We ran DFT-HSE06 on neutral Ni on the Zn site (NiZn) (14-fold site) in Zn5NiPd (#123) (28-atom supercell, referenced to the pure elements) (remark: doubtful: it includes the strain energy of another functional's geometry) and found that its defect formation energy is -0.37 eV.

When a neutral missing Se atom (VSe) (site 4 of 6) in BiSb5Se6Te3 (#1) (30-atom supercell, referenced to the pure elements) is calculated with PET-OMAD-S+D3(BJ) (machine-learned potential), the defect formation energy is 1.31 eV.

When a neutral missing Pd atom (VPd) in Cu2AgAu2Pd2 (#12) (28-atom supercell, referenced to the pure elements) is calculated with DFT-PBEsol, the defect formation energy is 1.24 eV.

When a neutral interstitial Kr atom (Kr_i) in MnMg2BaSe4 (#63) (32-atom supercell, referenced to the pure elements) is calculated with DFT-r2SCAN, the defect formation energy is 2.79 eV.

We ran TPSS on a neutral missing Co atom (VCo) in SnCuCoSc (#216) (32-atom supercell, referenced to the pure elements) (remark: doubtful: it includes the strain energy of another functional's geometry) and found that its defect formation energy is 0.05 eV.

When a neutral missing C atom (VC) in SnTa4C2As (#187) (32-atom supercell, referenced to the pure elements) is calculated with DFT-HSE06 (remark: doubtful: it includes the strain energy of another functional's geometry), the defect formation energy is 1.75 eV.

We ran SevenNet-l3i5+D3(BJ) (machine-learned potential) on a neutral missing In atom (VIn) (site 2 of 2) in AlGaInSb3 (#6) (48-atom supercell, referenced to the pure elements) and found that its defect formation energy is 0.61 eV.

When a neutral missing F atom (Va_F) (site 6 of 6) in SnVBaF6 (#1) (27-atom supercell, referenced to the pure elements) is calculated with DFT-HSE06 (remark: doubtful: it includes the strain energy of another functional's geometry), the defect formation energy is 5.66 eV.